DFT results

DFT-LDA predicts that alpha-CaF₂ has an ε(0) of 7.3. Experimentally, it has a static permittivity of 6.76 (at 100 kHz).

optB88-vdW predicts that NaAsS₂ (space group P2₁/c) has a length of lattice vector a of 5.762 Å, a b-axis lattice constant of 11.479 Å, a c lattice constant of 5.624 Å and a lattice angle β of 89.93 degrees.